Calculated properties

Kr [Fm-3m], at 3 GPa
functional: HSE06+D3
average volume per atom: 35.4 Å^3/atom